{"compound": "HfZr2S2Se4", "space_group": "P3m1", "method": "rev-vdW-DF2", "volume [Å³/atom]": 24.1}
{"compound": "Cd4MgS4Se", "space_group": "R3m", "system": "+0.8% biaxial strain in the (11-20) plane", "method": "DSH", "calculated band gap [eV]": 2.29}
{"compound": "MgCuInTeS2", "space_group": "Cm", "method": "GGA-PBEsol", "bulk modulus [GPa]": 59}
{"compound": "Mg2Cd5STe6", "space_group": "R3m", "method": "HSE06 hybrid DFT", "lattice constant a [Å]": 4.555, "lattice constant c [Å]": 77.86, "density [g/cm³]": 5.015, "mean distance to the nearest neighbour [Å]": 2.748, "shortest distance from S to its first shell of neighbours [Å]": 2.437, "longest distance from S to its first shell of neighbours [Å]": 2.705}